Computed values

According to HSE06, a substitutional Cd impurity at the Li site in LiNbO3-type TaLiO₃ has a distance between Cd and its nearest neighbor O in the +1 charge state of 2.13 Å and a magnitude of the Cd displacement from its lattice site for defect charge +1 of 0.25 Å.